Computed values

- ScTi5Co6 in Immm: DFT (r2SCAN) Vzz at the Sc nucleus -0.15 ×10²¹ V/m², asymmetry parameter of the electric field gradient at Sc 0.97, magnitude of e²qQ/h at the Sc site 0.774 MHz, max. NQR freq. (Sc) 0.149 MHz
- VPd8Cu2 in No. 12: DFT (r2SCAN) Drude plasma energy ħΩ_p 3.25 eV, √⟨v_F²⟩ 2.64 ×10⁵ m/s, ρλ 15.4 ×10⁻¹⁶ Ω m², minimum plasma energy ħω_p 3.19 eV, highest plasma frequency ωp in any direction 3.32 eV, resistivity–mean free path product along the best axis 14.4 ×10⁻¹⁶ Ω m²
- Y3InAl in No. 63: DFT (r2SCAN) mean atomic volume 27 Å³/atom
- Ba2Pt4GaSb3 in No. 115: DFT (r2SCAN) density 10.5 g/cm3
- CoGaO3 in No. 148: r²SCAN+U computed direct gap Eg^dir 2.92 eV
- Ba2PdAu3 in No. 25: DFT (r2SCAN) elastic stiffness constant C44 14.3 GPa, elastic stiffness constant C55 20.0 GPa, elastic stiffness constant C66 20.9 GPa
- Ti8RhCu3 in No. 123: DFT (r2SCAN) average Bader volume of Ti 12.9 Å3, average Bader volume of Rh 20.6 Å3, average Bader volume of Cu 18.3 Å3
- Y2Zn3Si in No. 26: DFT (r2SCAN) Y 4d PDOS at EF (states/eV/Y atom) 0.54, Zn 3d PDOS at EF (states/eV/Zn atom) 0.010, Si 3p PDOS at EF (states/eV/Si atom) 0.11
- TmNiGe3 in No. 65: DFT (r2SCAN) ε″ (interband, 3 eV) 16, ε″ (interband, 5 eV) 11
- Mg6InGa6 in No. 71: DFT (r2SCAN) spectral width of the hyperbolic regime 0.00 eV, mean imaginary part of the interband dielectric function from 800 to 2500 nm 73
- Ta2CrB6 in No. 191: DFT (r2SCAN) Ta 5d PDOS at EF (states/eV/Ta atom) 0.44, Cr 3d PDOS at EF (states/eV/Cr atom) 0.43, B 2p PDOS at EF (states/eV/B atom) 0.071
- Zr2WB6 in No. 191: DFT (r2SCAN) magnetic polarization J 0.064 T, Fermi-level spin polarization -7 %